PBE+D3(BJ) predicts that a two-dimensional crystal of NiTiCl6 (#146) (1 monolayer) has a formation energy of -1.24 eV per atom.

MACE-MPA-0 (machine-learned potential) predicts that ZrSi2O6 (#21) has a formation energy of -3.01 eV per atom.

SevenNet-l3i5 (machine-learned potential) gives SrCaSnPbO6 (#82) a formation energy of -1.92 eV per atom.

PET-OMat-S+D3(BJ) (machine-learned potential) gives MoSeS (#12) a formation energy of -0.85 eV per atom.